Calculated properties

crystal; space group; functional; result
ordered Ba0.5Sr0.5S; R-3m, #166; r2SCAN+rVV10; "mean phonon frequency ⟨ω⟩ for Ba atoms 93 cm-1; mean phonon frequency ⟨ω⟩ for Sr atoms 117 cm-1; mean phonon frequency ⟨ω⟩ for S atoms 190 cm-1"
AuInLa; P-62m, #189; DFT (r2SCAN); "mean phonon frequency ⟨ω⟩ for La atoms 97 cm-1; mean phonon frequency ⟨ω⟩ for Au atoms 73 cm-1; mean phonon frequency ⟨ω⟩ for In atoms 104 cm-1"
ClN3Pb; P21/m, #11; DFT (r2SCAN); "mean phonon frequency ⟨ω⟩ for Pb atoms 54 cm-1; mean phonon frequency ⟨ω⟩ for N atoms 627 cm-1; mean phonon frequency ⟨ω⟩ for Cl atoms 149 cm-1"
FePt2O6; P-31m; DFT (r2SCAN); "mean phonon frequency ⟨ω⟩ for Fe atoms 176 cm-1; mean phonon frequency ⟨ω⟩ for Pt atoms 197 cm-1; mean phonon frequency ⟨ω⟩ for O atoms 469 cm-1"